Simulation summary

compound & case & method & mean bond length at Hf sites [Å] \\
\hline
monoclinic P21/c Hf$_{0.5}$Zr$_{0.5}$O$_{2}$ with 3.12% cation-site Ba doping and 1.56% of O sites vacant for charge compensation & clamped to the polar phase's (001) plane at +3% biaxial strain, in its own lowest orientation, one quasi-random Zr16Hf15BaO63 cell & r2SCAN+rVV10 & 2.126 \\